r2SCAN predicts that triclinic CaNi15Zn24 (space group P-1) has a bulk modulus of 115 GPa.
r²SCAN+rVV10 predicts that orthorhombic Cs3NaCd4Te6 (space group F222) has a shear modulus of 9 GPa and a Young's modulus of 22 GPa.
r2SCAN predicts that the (101) orthorhombic NbFeSn surface (space group Pnma) has a work function of 4.34 eV.
r2SCAN predicts that Zr4TiC5 (space group C2/m) has a volume of 12.5 Å³/atom.
r2SCAN gives monoclinic CsCu2PaSe4 (space group P2/m) a volume of 28.4 Å³/atom.
r²SCAN+rVV10 gives trigonal BiIF2 (space group P3m1) a volume of 23.1 Å³/atom.
an optimally tuned hybrid with spin-orbit coupling predicts that monoclinic Al39AsP40 (space group Cm) has a calculated band gap of 2.17 eV.
r²SCAN+rVV10 predicts that the (11-2) surface of LiLu2CuSe4 (space group Pm) has a surface energy of 0.58 J/m2.
r²SCAN+rVV10 predicts that HgOS (space group R-3m) has a density of 6.36 g/cm³, an energy above competing phases of 27 meV/atom and a cohesive energy of 2.91 eV/atom.
r2SCAN gives half-Heusler ThPtSn a density of 11.55 g/cm³, an energy above competing phases of -110 meV/atom and a cohesive energy of 6.14 eV/atom.
r2SCAN gives orthorhombic BaLaPtSi3 (space group Cmme) a density of 6.48 g/cm³, an energy above competing phases of -5 meV/atom, a cohesive energy of 5.21 eV/atom and a states at Fermi level of 0.24 per eV per atom.
HSEsol gives rhombohedral In32Sn8GeS31 (space group R3) a net magnetic moment of 0.00 μB/atom.